non-crystalline InGaZnO4, O atom (bonded to 1 In, 1 Ga and 2 Zn; 3.08 Å from the defect) at interstitial H (charge -1; as a hydroxyl; nearest metals Ga at 2.4 Å, Zn at 2.6 Å, In at 2.8 Å, Ga at 3.1 Å and Zn at 3.3 Å)
functional: r²SCAN
remark: such values missed their lab check; a learned potential made the glass; metals trap two of the electrons, and in HSE06 such forms are almost never as stable as charge +1; includes a lasting rearrangement of the glass
nuclear quadrupole coupling constant C_Q of ¹⁷O: -3.87 MHz
EFG asymmetry parameter η: 0.18